Simulation summary

Formula  Symmetry  Method  Shear modulus G [GPa]  Young's modulus of elasticity [GPa]  Negative ratio of transverse to axial strain  Density ρ [g/cm^3]  Bulk modulus of elasticity [GPa]  Elastic anisotropy index Aᵁ
K3La(PO4)2  P21/m  r²SCAN  24.9  65.0  0.31  3.62  54.9  1.1